DFT results

Calculations on orthorhombic Ti2WAl3 [#65] with vdW-DF-cx yield a N(E) within ~0.2 eV of E_F of 0.679 states/eV per atom.